Simulation summary

amorphous InGaZnO4, O atom (of those within 4 Å) whose 1s level changes most at an O vacancy (charge +2)
functional: LAK with a full core hole on r²SCAN geometries
remark: such values missed their lab check; a learned potential made the glass; some sites include a lasting rearrangement of the glass
shift of the onset of the O K-edge absorption (relative to the same atom without the defect, highest of 71 sites): 1.01 eV
scatter (1σ) of the shift of the onset of the O K-edge absorption (over 71 sites): 0.37 eV
shift of the onset of the O K-edge absorption (relative to the same atom without the defect, mean over the 5 sites where it's bonded to 2 In and 1 Ga): -0.50 eV
shift of the onset of the O K-edge absorption (relative to the same atom without the defect, mean over the 3 sites where it's bonded to 3 In): -0.14 eV

clean (110) surface of tungsten, surface W atom (bonded to H and 10 W, and to C of the adsorbate; level with the adsorbate-free surface's top heavy atom; one of 3 alike) beside the adsorbed product of the step C5H5* → C5H4* + H* (earlier: Cp is adsorbed alone), surface concentration Γ = 0.88 nm⁻²
functional: r²SCAN+rVV10
remark: the product may have lower forms
bond length W-H: 2.21 Å
shortest bond length W-W: 2.64 Å
longest bond length W-W: 3.19 Å
bond length W-C (to the adsorbate): 2.47 Å

monoclinic hafnium oxide, pair made of C at the O position and Sc at the Hf position, charge 0, spin 1/2, on the O site with 3 Hf at a mean 2.08 Å, about C1 symmetry, nucleus: Hf with 6 O at 2.01 to 2.29 Å and 1 C at 2.49 Å, 2.49 Å from the atom with the most spin
functional: r²SCAN on HSE06 geometries
net spin on the atom (in its Voronoi cell): 0.073 electrons

zircon-type ZrSiO₄, pair made of P at the Si position and the O vacancy, charge 0, spin 1/2, about Cs symmetry, nucleus: Zr with 7 O at 2.12 to 2.28 Å, 3.67 Å from the atom with the most spin
functional: r²SCAN on HSE06 geometries
remark: not checked against measurements
quadrupole coupling eQVzz/h of ⁹¹Zr: -47.2 MHz

pyridine adsorbed on 4H-SiC(000-1), with one H on each top C atom, molecular adsorption, coverage 1.02 nm⁻²
functional: HSE06-D3//r²SCAN+rVV10
remark: not checked against measurements
adsorption energy (negative if bound): -0.51 eV

antiferrodistortive strontium titanate, Mn at the Ti position, 0 charge state, S = 3/2, symmetry close to C1
functional: DD-PBE0 on HSE06 geometries
remark: some of the distortion may be the host's own; its structure isn't quite that of the measured centre
net spin on all the Mn atoms: 2.81 electrons
net spin on all the O atoms: 0.17 electrons
net spin on all the Sr atoms: 0.01 electrons
net spin on all the Ti atoms: 0.01 electrons

a-Al₂O₃ functionalized with OH at 7.2 groups/nm², C atom (bonded to 3 H and Si; one of 3 alike) of intact adsorbed SiMe3(OEt), surface concentration Γ = 0.90 nm⁻²
functional: HSE06 ΔSCF on r²SCAN+rVV10 geometries
remark: not checked against measurements; one small patch, and a learned potential made the glass; the surface is metastable, as it has a lower form
core-level C 1s binding-energy shift (relative to C bonded to 3 H and Si in gaseous SiMe3(OEt)): 0.06 eV

clean Ge(100)-p(2×2) with buckled dimers, surface Ge atom (bonded to 3 Ge, and to Al of the adsorbate; 0.3 Å below the adsorbate-free surface's top heavy atom) beside intact adsorbed AlCl3, surface concentration Γ = 0.78 nm⁻²
functional: r²SCAN ΔSCF on r²SCAN+rVV10 geometries
remark: its lab check passed, but had no case like this; a 3p hole stands in for the 3d one
core-level Ge 3d5/2 binding energy (from the vacuum level of the adsorbate-free surface, calibrated to one measured line): 33.60 eV
core-level Ge 3d5/2 binding-energy shift (relative to the substrate's own line): -0.20 eV
initial-state part of the Ge 3d5/2 shift (relative to the substrate's own line): -0.23 eV
final-state (screening) part of the Ge 3d5/2 shift (relative to the substrate's own line): 0.03 eV

low quartz (silica), pair made of C at the Si position and the O vacancy, total magnetic moment 0 μB for q = +2 and 1 μB for q = +1, metastable configuration at q = +2
functional: DFT (r2SCAN)
remark: one charge is never the lowest (negative U); such values missed their lab check
relaxation energy (charge +2, from the geometry of charge +1): 2.21 eV
relaxation energy (charge +1, from the geometry of charge +2): 2.66 eV

diamond (carbon), pair made of substitutional Mg and substitutional N, charge +1, spin 1, about C3v symmetry, nucleus: Mg with 1 N at 1.80 Å and 11 C at 1.87 to 2.55 Å, part of the defect, 1.87 Å from the atom with the most spin
functional: hybrid DFT (HSE06)
quadrupole coupling eQVzz/h of ²⁵Mg: -17.5 MHz
field-gradient asymmetry η: 0.00
net spin on the atom (in its Voronoi cell): 0.127 electrons
net s spin on the atom (in its PAW sphere): -0.011 electrons
net p spin on the atom (in its PAW sphere): 0.081 electrons
net d spin on the atom (in its PAW sphere): 0.039 electrons

TaN(001)/a-Al₂O₃/TaN(001) MIM structure with 4.8 added oxygen atoms per nm², Ta atom (bonded to 1 O at 2.08 Å, 5 N at 2.13 to 2.36 Å and 1 F at 2.18 Å; bonded to the added F; in the electrode's outer plane) at interstitial F (2.0 Å into the amorphous Al2O3 from the electrode's outer plane) in a stack
functional: DFT (r2SCAN)
remark: one small model of the interface; the stack has a lower, rebuilt form
Bader charge of Ta (ground state): 2.24 e

cluster of 2 Mn atoms on Pt(111), lowest-energy geometry found, no chemical reaction with the support
functional: DFT (PBEsol)
remark: the same calculation in r2SCAN+rVV10 missed its lab check
binding energy per atom against isolated adatoms (positive if bound): -0.05 eV
energy to detach one atom as an isolated adatom: -0.09 eV
binding energy per atom against free atoms (positive if bound): 4.32 eV

zinc-blende SiGe (F-43m), C on Si's site next to a vacancy of Si, an ordered alloy, charge -1, Cs symmetry
functional: DFT (r2SCAN)
remark: the ground state's spin is unsure; the cell may be too small
mean distance from C to 4 Ge neighbours (for the defect's C, 64-site cell, one k-point): 2.101 Å
net spin moment: 1 μB

amorphous indium gallium oxide with an atomic In:Ga ratio of 2:1, O atom (bonded to 2 In and 1 Ga; 2.55 Å from the defect) at an O vacancy holding two H (charge 0; as two H on metals; the missing O was bonded to 1 In and 2 Ga; nearest metals Ga at 1.9 Å, Ga at 2.0 Å, In at 2.5 Å, In at 3.1 Å and In at 3.3 Å)
functional: DFT (r2SCAN)
remark: such values missed their lab check; a learned potential made the glass
quadrupole coupling C_Q of ¹⁷O: 4.69 MHz
field-gradient asymmetry η: 0.45

HfZrO4 (Pc), F on O's site next to Ta on Hf's site, polar orthorhombic phase, Hf and Zr in alternate (001) planes, charge -1, spin 1/2, on the O site with 2 Hf and 2 Zr at a mean 2.19 Å, about C1 symmetry, nucleus: Hf with 7 O at 2.09 to 2.29 Å, 3.32 Å from the atom with the most spin
functional: hybrid DFT (HSE06)
remark: hardly checked against measurements for such a metal; this charge is never the stable one; the isotropic part lacks core polarization
principal ¹⁷⁷Hf hyperfine value (smallest in size): -4.97 MHz
principal ¹⁷⁷Hf hyperfine value (middle in size): -9.39 MHz
principal ¹⁷⁷Hf hyperfine value (largest in size): -10.6 MHz

zinc-blende ZnS (F-43m), Pt on Zn's site
functional: DD-RSH-CAM
distance from the Pt atom to its nearest neighbour, S (charge -1): 2.29 Å
displacement of the Pt atom from the lattice site (charge -1): 0.72 Å
distance from the Pt atom to its nearest neighbour, S (charge -2): 2.24 Å
displacement of the Pt atom from the lattice site (charge -2): 1.12 Å

cleavage of the Ga–N bond by HF in water for the GaCl₂(H₂O)-NH₂ cluster model of GaN, 3 added explicit waters, c(etchant) = 1 mol/L, via initial addition of the new group to the metal
functional: r²SCAN-D4/SMD//B3LYP-D4
remark: this method missed its lab check; the metal has fewer neighbors than in many solids, so may react far more easily than its film; the metal may hold too few waters; ωB97M-V's barriers on metals are below measured ones
Gibbs energy barrier at 25 °C (largest rise from the reactants or any minimum reached first): 38.4 kJ/mol
log10 of the Eyring rate per bond in s⁻¹ (25 °C, 1 mol/L of etchant): 6.1

SiH₃Cl* → SiH₂Cl* + H* on Cl-precovered, Si-terminated TaSi₂(101̄2) (9.2 Cl/nm²), surface cell area 1.53 nm²
functional: harmonic transition-state theory on rev-vdW-DF2
remark: this method missed its lab check on clean surfaces' barriers; the layer has a lower arrangement that the search missed; the barrier may be too high, as the path starts above the reactants' lowest state; the surface itself rearranges; counts from the reactant's rearranged layer; the top may be too high, as its layer is in a higher form than the reactant's; may include a further rebuilding of the surface; the layer is metastable
log10 of the reaction probability per collision from the gas (300 °C, if the layer doesn't block it): -15.2

wurtzite AlN (P63mc), Ga on Al's site next to interstitial H, charge 0, spin 1/2, about Cs symmetry, nucleus: H with 3 Al at 1.97 Å and 3 N at 2.11 to 2.12 Å, part of the defect and with the most spin
functional: DD-PBE0 on HSE06 geometries
remark: this charge is never the stable one
isotropic ¹H hyperfine coupling a: 1161 MHz
axial ¹H hyperfine coupling b (A∥ = a + 2b): -0.18 MHz
net spin on the atom (in its Voronoi cell): 0.543 electrons

Si2CN4 (Aea2), Sc on Si's site, with the pure elements as reservoirs
functional: r²SCAN with HSE06 band edges
remark: not converged with the cell's size; not checked against measurements
formation energy with Fermi level in mid gap: -0.42 eV
most stable charge with Fermi level in mid gap: -1 e

amorphous Ga₂O₃, O atom (neighbours Ga at 1.86 Å (which has 4 O), Ga at 1.87 Å (4 O), Ga at 1.92 Å (4 O); 2.07 Å from the defect) at an O vacancy (charge +2; the missing O was bonded to 3 Ga; nearest metals Ga at 2.1 Å, Ga at 2.2 Å, Ga at 3.0 Å, Ga at 3.1 Å and Ga at 3.3 Å), broadened by 1 eV, energy scale aligned to the experimental peak of ZnO
functional: r²SCAN with a full core hole
remark: such values missed their lab check; a learned potential made the glass
onset of the O K-edge absorption (where the cross-section reaches 0.25 Mb): 533.01 eV
centroid of the O K-edge absorption (over 528 to 548 eV): 538.74 eV
peak energy of the O K-edge absorption (1st of 2 peaks): 534.0 eV
peak energy of the O K-edge absorption (2nd of 2 peaks): 537.0 eV

amorphous gallium zinc oxide with an atomic Ga:Zn ratio of 2:1, Ga atom (bonded to 4 O; 3.91 Å from the defect) at an O vacancy (charge 0; the missing O was bonded to 2 Ga and 1 Zn; nearest metals Ga at 1.7 Å, Zn at 1.7 Å, Ga at 2.4 Å, Ga at 3.2 Å and Ga at 3.5 Å)
functional: HSE06 on r²SCAN geometries
remark: such values missed their lab check; a learned potential made the glass
quadrupole coupling C_Q of ⁷¹Ga: 25.0 MHz

hydroxylated (001) face of monoclinic-phase ZrO₂ with bridge-bonded OH at an areal density of 7.5 nm⁻², band of the rock of CH3 bonded to Si (mixed with the antisymmetric Si-C stretch of CH3 bonded to Si; the 2nd highest in wavenumber of 3 such; 2 modes per cell) at the reacting site after the step O-H* + SiMe3(NMe2) → O-SiMe3* + HNMe2, cell area 1.1 nm²
functional: DFT (PBEsol)
remark: not checked against measurements; the product may have lower forms
infrared intensity (per cell, field normal to the surface): 11 km/mol

magnesium aluminate spinel (Fd3̄m, cubic), Sc at the Mg position
functional: DFT (r2SCAN)
remark: this charge state isn't settled
distance from the Sc atom to its nearest neighbour, O (charge 0): 2.05 Å
displacement of the Sc atom from the lattice site (charge 0): 0.02 Å